Computed values

At the PBE+D3(BJ) level, a neutral In vacancy (site 1 of 2) in InTe (space group R3m) (under +1.2% of biaxial strain in the (0001) plane, 28-atom cell) shows an average nearest-neighbor outward relaxation at the defect site of -0.735 Å and a displacement d_max of the most displaced host atom of 1.338 Å.
According to GGA-PBEsol, a neutral missing Ni atom in nickel monosulfide (space group P4_2/mmc, no. 131) (32-atom supercell) has an average nearest-neighbor outward relaxation at the defect site of 0.020 Å and a displacement d_max of the most displaced host atom of 0.162 Å.